Calculated properties

We ran r2SCAN meta-GGA on PdNi$_{3}$Si$_{4}$ (Pm, No. 6) (+3.6% uniaxial strain along [001], other dimensions held) and found that its mean nearest-neighbor separation is 2.327 Å, its d$_{min}$(Ni–first shell) is 2.259 Å and its largest Ni–ligand distance in the first coordination shell is 2.866 Å.

We ran PET-OMat-S (machine-learned potential) on BaMnSbBi (I4/mmm, No. 139) and found that its volume per atom is 32.0 Å3/atom.

When H$_{2}$PbCr$_{2}$As$_{2}$O$_{10}$ (C2/m, No. 12) is calculated with DFT-LDA, the net magnetization is 0.35 μB per atom.

We ran DFT-LDA on CdSnO$_{3}$ (Cm, No. 8) (remark: doubtful: the gap is so narrow that the bands may be inverted) and found that its average electron effective mass is 0.14 mₑ.